Task: estimate the HSE06 result for Al2SiS [I-42d, No. 122].
Answer: calculated smallest direct gap 2.14 eV

Q: What does HSE06 give for CaFe2O4-type magnesium aluminum oxide?
A: The calculated smallest direct gap is 7.14 eV.